La in place of Hf at the 180° domain wall on (100) in polar orthorhombic (Pca21) Hf0.5Zr0.5O2 (with the tetragonal pattern reversed and the polar layers in register, cations ordered in planes that alternate along c, charge -1, defect at (0, 0, 0) of the non-polar parent's cell, one defect per 51 Å² of wall, wall moving with oxygen crossing the cation plane) was studied in r²SCAN on r²SCAN+rVV10 geometries (remark: not checked against measurements), where its activation energy for motion of an equal area of pristine domain wall equals 0.105 eV. Si dopant on the Zr site at the 180° (100) domain wall in orthorhombic Pca2_1 ZrO<sub>2</sub> (tetragonal mode preserved across the wall, polar layers in registry, charge state 0, defect at (0, 0, 0) in the nonpolar parent cell, one defect per 51 Å² of wall, wall motion with O remaining inside its cation tetrahedron) was studied in LDA on r²SCAN+rVV10 geometries (remark: not checked against measurements; depends on the cell's width), where its activation energy for motion of an equal area of pristine domain wall equals 0.186 eV. Within PBEsol on r²SCAN+rVV10 geometries, H⁺ bonded to N at the 180° (11-20) domain wall in wurtzite AlN (armchair 180° wall, charge state +1, A = 107 Å² per defect, wall moved as a whole and held flat) (remark: not checked against measurements) is found to have an activation energy for motion of an equal area of pristine domain wall of 1.873 eV. paired Al_Hf and V_O at the 180° DW on (010) in o-Hf<sub>0.5</sub>Zr<sub>0.5</sub>O<sub>2</sub> (Pca2_1) (tetragonal distortion pattern retained, polar layers in registry, alternating cation planes along [001], q = +1, defect pair at fractional coordinates (0, 0, 0) and (0.25, -0.25, -0.25) of the nonpolar parent, 3-coordinate O site, 53 Å² of wall per pair, wall migration without oxygen leaving its cation tetrahedron) was studied in HSE06 on r²SCAN+rVV10 geometries (remark: not checked against measurements), where its activation energy for motion of an equal area of pristine domain wall equals 0.145 eV. Within r²SCAN on r²SCAN+rVV10 geometries, Fe in place of Ti paired with a vacancy of O at the head-to-tail 90° domain wall on (101) in tetragonal PbTiO3 (charge +1, defect at (0.5, 0.5, 0.5) and (1, 0.5, 0.5) of the non-polar parent's cell, one defect per 89 Å² of wall) (remark: not checked against measurements; a lower bound) is found to have an activation energy for motion of an equal area of pristine domain wall of 0.047 eV. F substituting for O at a (11-20)-oriented 180° domain wall in R3c LiNbO<sub>3</sub> (Y-type wall, q = +1, defect at (0.25, 0.625, 0.875) in the rhombohedral cell of the paraelectric parent, 82 Å² of wall per defect) was studied in PBEsol on r²SCAN+rVV10 geometries (remark: not checked against measurements), where its activation energy for motion of an equal area of pristine domain wall equals 0.172 eV. Within PBEsol on r²SCAN+rVV10 geometries, paired La_Zr and V_O at the 180° DW on (010) in o-ZrO<sub>2</sub> (Pca2_1) (no sign change of the tetragonal X<sub>2</sub>⁻ mode, polar layers in register, net charge +1, defect at fractional positions (0, 0, 0) and (0.25, -0.25, 0.25) of the nonpolar parent, O site with CN = 3, wall area 54 Å² per defect, wall migration by the shift-inside path (O stays in its cation tetrahedron)) (remark: not checked against measurements) is found to have an activation energy for motion of an equal area of pristine domain wall of 0.098 eV. Al dopant on the Zr site at the 180° (100) domain wall in orthorhombic Pca2_1 ZrO<sub>2</sub> (with the tetragonal pattern reversed and the polar layers in register, charge -1, defect at (0, 0, 0) of the non-polar parent's cell, one defect per 51 Å² of wall, wall moving with oxygen crossing the cation plane) was studied in LDA on r²SCAN+rVV10 geometries (remark: not checked against measurements), where its activation energy for motion of an equal area of pristine domain wall equals 0.103 eV.